First-principles data

MgVF₆ in C2/m (C2/m order with 56% unlike pairs) was studied in PBEsol, where its maximum site-projected spin moment equals 0.902 μ_B and its E − E(C2/m order, 100% unlike pairs) equals 73.53 meV per atom.
1T-platinum disulfide (+3.38% shear strain between [1-100] and [0001]) was studied in LDA, where its computed smallest direct gap equals 0.728 eV.
15R-zinc sulphide (+2.25% shear strain between [1-100] and [11-20]) was studied in HSE06, where its computed band gap equals 3.40 eV. Experiment gives unstrained ZnS (phase not stated) a band gap of 3.8 eV (298 K).
La₂GeCl₂ in R3̄m (+2.4% biaxial strain in the (0001) plane) was studied in HSE06+D3, where its length of lattice vector a equals 4.461 angstrom, its cell length c equals 27.90 angstrom, its calculated density equals 4.365 g cm⁻³, its mean nearest-neighbour distance equals 2.998 angstrom, its smallest first-neighbour distance of lanthanum equals 2.978 angstrom and its d_max from La to its first coordination shell equals 3.078 angstrom.
MnIr3Al2 in P-3m1 was studied in vdW-DF-C09 (remark: doubtful: it includes the strain energy of another functional's geometry), where its formation energy per atom equals -0.69 eV per atom.
Ba₆Bi₃Se₂ in I4/mmm was studied in LDA, where its atomic volume equals 43.2 A^3/atom.
Within LDA, BaAgPTe4 in I-4 is found to have a computed band gap of 0.49 eV.
Within SevenNet-l3i5 (machine-learned potential), Rb₂TiCl₅ in P4/mmm is found to have a bulk modulus B0 of 11 GPa.
TiAl3-type VPt₃ was studied in MS2, where its electronic DOS in a window of about ±0.2 eV centered on the Fermi energy equals 0.802 states/eV per atom, its average Fermi velocity equals 3.899 10⁵ m/s, its spin polarization ratio near the Fermi energy equals 33.34 % and its maximum site-projected spin moment equals 1.171 μ_B. Measurements on VPt3 (phase not stated) find an ordered moment of 1 μB (for V, 1.7 K, atomically ordered).
Within r²SCAN+SOC, Nb₂TaSiGe₅ in C2 (-1.2% biaxial strain in the (001) plane) (remark: doubtful) is found to have an electronic DOS in a window of about ±0.2 eV centered on the Fermi energy of 0.361 states/eV per atom.
Within vdW-DF-cx, Ru2AgCu4 in R3m (+2.25% biaxial strain in the (0001) plane) is found to have a computed band gap of 0.00 eV.
Within r2SCAN, Cu₂Sc₂SiGeSe₈ in C2 is found to have a formation energy per atom of -0.82 eV per atom.
Within r2SCAN, Pd₃Sb₄ in C2/m (at 7.5 GPa) is found to have an atomic volume of 20.3 A^3/atom.
IrRh2Fe3Cu2 in Fmmm was studied in PBEsol, where its calculated density equals 11.55 g cm⁻³, its mean nearest-neighbour distance equals 2.570 angstrom, its length of lattice vector a equals 6.981 angstrom, its b-axis lattice constant equals 7.547 angstrom, its cell length c equals 7.557 angstrom and its average of the 12 shortest interatomic distances from the Cu site equals 2.604 angstrom.
Within HSE06, CoAgPtNiAl4 in Pmmm (remark: doubtful: it relaxed to a cell whose proportions differ from the given one's by over 8%) is found to have an electronic DOS in a window of about ±0.2 eV centered on the Fermi energy of 0.209 states/eV per atom, a spin polarization ratio near the Fermi energy of -7.43 % and a maximum site-projected spin moment of 1.546 μ_B.
Within HSE06, Ga₃AlN₂As₂ in Pm is found to have an electronic DOS in a window of about ±0.2 eV centered on the Fermi energy of 0.072 states/eV per atom.
Y₃O₂ in R3̄m was studied in r2SCAN, where its calculated density equals 5.518 g cm⁻³, its mean nearest-neighbour distance equals 2.441 angstrom, its length of lattice vector a equals 3.496 angstrom, its cell length c equals 25.47 angstrom and its average of the 6 shortest interatomic distances from the O site equals 2.464 angstrom.
Within rev-vdW-DF2, SnSb₂Te₄ in R3̄m (+1.5% uniaxial strain along [1-100]) is found to have an E_strained − E_unstrained of 1.114 meV per atom and a uniaxial tensile stress (negative in compression) of 0.747 GPa.
Within r²SCAN+rVV10, Pb4H8N2S2 in C2/c is found to have a calculated density of 5.994 g cm⁻³, a mean nearest-neighbour distance of 1.566 angstrom, a length of lattice vector a of 12.89 angstrom, a b-axis lattice constant of 6.095 angstrom, a cell length c of 13.54 angstrom and a conventional unit cell angle β of 104.6 degrees.
LaYMnRh₂ in Imm2 was studied in r2SCAN, where its atomic volume equals 21.3 A^3/atom.
LaCoZn6 in P4/mmm was studied in LDA (remark: not the ground state), where its electronic DOS in a window of about ±0.2 eV centered on the Fermi energy equals 0.911 states/eV per atom, its spin polarization ratio near the Fermi energy equals -12.24 % and its maximum site-projected spin moment equals 0.423 μ_B.
Y6WO12 in R-3 was studied in TASK (remark: doubtful), where its electron effective mass m* equals 7.58 m₀.
Within HSE06, Ba₂SbBr in R3̄m (on the lattice of Ba2BiBr) is found to have a computed band gap of 1.69 eV.
Zr2Pt2Se5Te3 in Pm (+0.8% uniaxial strain along [100]) was studied in r²SCAN+rVV10, where its d_max from Se to its first coordination shell equals 2.820 angstrom and its mean transverse strain ε_trans equals -0.186 %.